Ag-In-Sn compound Ag₁₂In₃Sn in Fmmm, Ag_In (q = 0) defect (site 1 of 2), 32-atom host supercell by r²SCAN => average outward displacement of the defect's nearest neighbors -0.018 Å, largest atomic shift in the host crystal 0.055 Å
K2BaCuN6O12 in Fmmm, neutral N vacancy (site 2 of 3), 44-atom cell by r²SCAN => average outward displacement of the defect's nearest neighbors -0.532 Å, largest atomic shift in the host crystal 1.207 Å
Hg₂Zn₅Se₂Te₅ in P1, V_Zn (q = 0) defect (site 5 of 5), 28-atom host supercell by r²SCAN => average outward displacement of the defect's nearest neighbors -0.047 Å, largest atomic shift in the host crystal 0.245 Å
CsPO₃ in Pnma, V_O (q = 0) defect (2-fold site), 40-atom host supercell by r²SCAN => average outward displacement of the defect's nearest neighbors -0.293 Å, largest atomic shift in the host crystal 0.549 Å
Mg-Ir compound Mg₆Ir in Cmcm, V_Ir (q = 0) defect, 42-atom host supercell by r²SCAN => average outward displacement of the defect's nearest neighbors 0.081 Å, largest atomic shift in the host crystal 0.183 Å
zincblende InAs in F-43m, V_In (q = 0) defect, 32-atom host supercell by r²SCAN => average outward displacement of the defect's nearest neighbors -0.217 Å, largest atomic shift in the host crystal 0.217 Å
tantalum niobium nitride (Ta₇NbN₄) in P3m1, V_Ta (q = 0) defect (site 6 of 7), 48-atom host supercell by r²SCAN => average outward displacement of the defect's nearest neighbors 0.030 Å, largest atomic shift in the host crystal 0.070 Å
Mg3Y3Pt2Cu in P31m, neutral Y vacancy, 27-atom cell by r²SCAN => average outward displacement of the defect's nearest neighbors -0.069 Å, largest atomic shift in the host crystal 0.523 Å
hafnium tungsten titanium oxide (Hf₂WTiO₈) in C2, V_O (q = 0) defect (next to 2 Hf and 1 Ti), 36-atom host supercell by r²SCAN => average outward displacement of the defect's nearest neighbors -0.097 Å, largest atomic shift in the host crystal 0.144 Å
HPN₂ in P2₁2₁2₁, V_N (q = 0) defect (2-fold site), 32-atom host supercell by HSE => average outward displacement of the defect's nearest neighbors -0.011 Å, largest atomic shift in the host crystal 0.118 Å
Hf4SSe6Te in P3m1, neutral Se vacancy (site 5 of 6), 36-atom cell by r2SCAN+D3(BJ) => average outward displacement of the defect's nearest neighbors 0.333 Å, largest atomic shift in the host crystal 0.356 Å
cubic K₂IrBr₆, V_Br (q = 0) defect, 36-atom host supercell by r²SCAN => average outward displacement of the defect's nearest neighbors 0.053 Å, largest atomic shift in the host crystal 0.183 Å